compound  case  theory  remark  initial-state part of the O 1s shift (relative to the substrate's own line) [eV]
hydroxylated α-Al2O3(0001), with 15.3 bridging OH per nm²  O atom (in C4H10AlO4; bonded to 2 O) of the adsorbed product of the step O-AlMe(OiPr)* + O3 → O-Al(OiPr)(OOOMe)* (earlier: AlMe2(OiPr) monomer binds at O-H and loses Me as CH4), coverage 0.73 per nm²  r²SCAN ΔSCF on r²SCAN+rVV10 geometries  its lab check passed, but had no case like this; the product may have lower forms  4.29